Computed values

We ran DFT-r2SCAN on a Ti substitutional on Cu (Ti_Cu) in ilmenite-type VCuO3 (R-3, rhombohedral) (1 in 8) and found that its a-axis lattice constant is 4.960 Å, its lattice constant c is 13.93 Å, its ⟨dNN⟩ (dopant site, 6-fold coordination) is 2.000 Å and its atomic volume change ΔΩ/Ω0 is 0.340 %.
We ran DFT-HSE06 on the (110) surface of Hf4MoPd (P4/mmm) (9.4 Å film) and found that its work function is 4.28 eV.
When the Co2RuGeSi2 (110) surface (P4mm, tetragonal) (6.1 Å film) is calculated with DFT-PBEsol, the density of states within about 0.2 eV of the Fermi energy is 0.533 states/eV per atom and the highest spin magnetic moment among all atomic sites is 0.000 μB.
We ran DFT-r2SCAN on a neutral vacant Rh site (Va_Rh) in RhRu5 (C2/m, monoclinic) (36-atom cell) and found that its density of states within about 0.4 eV of the Fermi energy is 0.896 states/eV per atom.
When the SnAg3 (100) surface (Imm2, orthorhombic) (4.7 Å film) is calculated with DFT (LDA) (remark: doubtful: it includes the strain energy of another functional's geometry), the surface energy σ is 1.07 J m-2.
We ran DFT-r2SCAN on a neutral vacant Zr site (Va_Zr) in a sheet of ZrHfS4 (24-atom cell) and found that its separation of the outermost nuclei along the surface normal is 3.781 Å, its average outward movement of the atoms coordinating the defect site is -0.295 Å and its maximum host-atom displacement is 0.763 Å.
When ScZnIn (P63mc) is calculated with MACE-MPA-0 (machine-learned potential), the V/N is 20.4 A^3/atom.
When the Fe3Ge2 (10-11) surface (R-3m, rhombohedral) (16.7 Å film) is calculated with vdW-DF-cx, the density of states within about 0.2 eV of the Fermi energy is 0.668 states/eV per atom, the spin polarization near the Fermi level is -26.73 % and the highest spin magnetic moment among all atomic sites is 2.236 μB.
When a neutral O interstitial defect (O_i) in CdCaI4 (C2/m, monoclinic) (36-atom cell, from the pure elements) is calculated with HSE06+D3(BJ) (remark: doubtful: it includes the strain energy of another functional's geometry), the formation energy is -0.29 eV.
When Fe4Bi2SO8 (Pm, monoclinic) (middle pair) is calculated with DFT-PBEsol (remark: not the ground state; doubtful: the moment doesn't fit the electron count, so bands are partly filled on this k-mesh), the density of states within about 0.4 eV of the Fermi energy is 0.640 states/eV per atom, the spin polarization near the Fermi level is -51.36 %, the total magnetization of the cell is 21.23 μB and the highest spin magnetic moment among all atomic sites is 3.332 μB.
We ran DFT-r2SCAN on Sr2Ca6SiGe3 (Pm) and found that its V/N is 29.2 A^3/atom.
We ran r²SCAN+rVV10 on the MnTa4 (110) surface (I4/m, tetragonal) (10.2 Å film) and found that its work function is 4.26 eV.
We ran r²SCAN+SOC on a Cd substitutional on Ti (Cd_Ti) (7-fold site) in Ti3B4 (C2/m, monoclinic) (1 in 15) (remark: doubtful: it includes the strain energy of another functional's geometry) and found that its substitution energy is 3.91 eV.
We ran DFT-PBEsol on the (110) surface of PuSb2 (Cmce) (8.6 Å film) and found that its magnetization M is 1.79 Bohr magnetons per atom.
When Ni4Ir4Zr3Hf (Cm, monoclinic) is calculated with DFT-HSE06, the computed bandgap energy is 0.00 eV.
We ran PET-OMat-S+D3(BJ) (machine-learned potential) on the CoSc (110) surface (Pm-3m, cubic) (8.7 Å film) and found that its surface energy σ is 2.15 J m-2.